At the RPBE-D3(0) on r²SCAN+rVV10 geometries level, one C atom on free-standing graphene with a 55-77 Stone-Wales defect (remark: r2SCAN+rVV10 missed the one such barrier measured; bonds of the sheet break open; only between two bound sites, not for getting free; leaving the opening costs more; changing places with one of the sheet's atoms may be far easier; partly strain, at r2SCAN+rVV10's lattice constant) shows a barrier to pass through the sheet from its deepest site of 2.87 eV.
According to rev-vdW-DF2 on r²SCAN+rVV10 geometries, one Re atom on free-standing monolayer 1H-WSe2 with two neighbouring empty Se columns (remark: not checked against measurements; leaving the opening costs more; at its deepest site the atom has taken the place of one W, which it pushed off) has a barrier to pass through the sheet from its deepest site of 0.76 eV.
At the HSE06-D3(BJ) on r²SCAN+rVV10 geometries level, one Se atom on suspended monolayer hexagonal BN with a tetravacancy of one N and its three bonded neighbours (remark: r2SCAN+rVV10 missed the one such barrier measured; bonds of the sheet break open; the top is no saddle, but the path's highest minimum; only between two bound sites, not for getting free; leaving the opening costs more; partly strain, at r2SCAN+rVV10's lattice constant; this method shows no barrier at that structure) shows a barrier to pass through the sheet from its deepest site of -0.01 eV.
According to RPBE on r²SCAN+rVV10 geometries, one gold atom on an unsupported 1H-MoTe2 monolayer with a pair of tellurium vacancies stacked directly above one another in the two faces (remark: not checked against measurements; leaving the opening costs more; at its deepest site the atom has taken the place of one Mo, which it pushed off) has a barrier to pass through the sheet from its deepest site of 0.54 eV.
According to r²SCAN+rVV10, single Ga atom on freestanding pristine monolayer 1H-WSe2 (remark: not checked against measurements) has a barrier to pass through the sheet from its deepest site of 3.52 eV.
According to rev-vdW-DF2 on r²SCAN+rVV10 geometries, Ir single atom on freestanding graphene with a V_6 hole (one C6 ring removed) edged by 6 substitutional O atoms (remark: not checked against measurements; assumes that the spin changes freely; a lower state that displaces an atom of the sheet isn't counted) has a barrier to pass through the sheet from its deepest site of 1.70 eV.
At the RPBE on r²SCAN+rVV10 geometries level, single Sn atom on free-standing monolayer 1H-WSe2 with a V_WSe3 vacancy complex (one W and three neighbouring Se, cut from the upper face) (remark: not checked against measurements; assumes that the spin changes freely; leaving the opening costs more) shows a barrier to pass through the sheet from its deepest site of 0.80 eV.
According to rev-vdW-DF2 on r²SCAN+rVV10 geometries, a single Cr atom on unsupported pristine trigonal-prismatic (1H) monolayer WSe2 at 6% equibiaxial tensile strain (remark: not checked against measurements; the top is a crossing of two electronic states) has a barrier to pass through the sheet from its deepest site of 1.50 eV.
According to HSE06+rVV10 on r²SCAN+rVV10 geometries, a single Ti atom on unsupported pristine trigonal-prismatic (1H) monolayer WSe2 at 2% equibiaxial tensile strain (remark: not checked against measurements; assumes that the spin changes freely; at its deepest site the atom has taken the place of one W, which it pushed off) has a barrier to pass through the sheet from its deepest site of 2.02 eV.
According to HSE06+rVV10 on r²SCAN+rVV10 geometries, lone W atom on a free-standing 1H-MoS2 sheet, one layer thick, with Nb substituting for one Mo (remark: not checked against measurements; the path crosses beside the opening; assumes that the spin changes freely; a lower state that displaces an atom of the sheet isn't counted) has a barrier to pass through the sheet from its deepest site of 2.27 eV.